Calculated properties

1. triclinic copper(II) tungstate: HSE06 (remark: not the ground state) magnetic moment 0.17 μB/atom
2. YCu2Ga2 (I4/mmm): PBEsol elastic constant C33 134.5 GPa, elastic constant C44 56.59 GPa, Drude plasma energy (mean over directions) 6.251 eV, Drude plasma energy (in the basal plane) 6.598 eV, Drude plasma energy (along c) 5.493 eV, resistivity times mean free path, ρλ (mean over directions) 9.789 10⁻¹⁶ Ω m²
3. TiAu2 (I4/mmm), +1.2% biaxial strain in the (100) plane: mBEEF density of states within about 0.2 eV of the Fermi level 0.455 states/eV per atom, mean Fermi velocity 3.339 10⁵ m/s, spin polarisation near the Fermi level 45.31 %, largest spin moment on one atom 0.485 μB
4. Al4SbAsBi2 (I-4), on the lattice of Ga4SbAsBi2: HSE06 theoretical smallest direct gap 1.131 eV